First-principles data

Compound & Space group & Case & Theory & Atomic volume [Å^3/atom] \\
\hline
VNaKF$_{6}$ & F$\bar{4}$3m & - & DFT-PBEsol & 15.5 \\
CuSnO$_{2}$ & P4mm & under 3 GPa & DFT (LDA) & 13.5 \\
Cd5ZnO6 & P-3m1 & - & DFT (LDA) & 12.1 \\
SnPdAu$_{2}$ & Fm$\bar{3}$m & - & MACE-MPA-0 (machine-learned potential) & 18.6 \\